Simulation summary

formula	symmetry	functional	magnetic moment [μB/atom]
BiW2Se4Br3	P312, No. 149	r2SCAN	0.0